* Cd2WMoO8 (cadmium tungsten molybdenum oxide) [P2]: DFT-PBEsol shortest Mo–neighbor distance in the first coordination shell 1.771 Å, first-shell Mo bond distance (max.) 1.906 Å
* WMoO6 (tungsten molybdenum oxide) [P4mm], under biaxial strain of -0.8% in the (001) plane: DFT-PBEsol (remark: doubtful) shortest Mo–neighbor distance in the first coordination shell 1.714 Å
* HfZrMo2C4 (hafnium zirconium molybdenum carbide) [C2/m]: DFT-PBEsol shortest Mo–neighbor distance in the first coordination shell 2.178 Å, first-shell Mo bond distance (max.) 2.215 Å
* WMoTe4 (tungsten molybdenum telluride) [Pm]: rVV10 shortest Mo–neighbor distance in the first coordination shell 2.740 Å, first-shell Mo bond distance (max.) 2.907 Å
* WMo2Ni2 [C2/m]: DFT-PBE shortest Mo–neighbor distance in the first coordination shell 2.596 Å, first-shell Mo bond distance (max.) 3.062 Å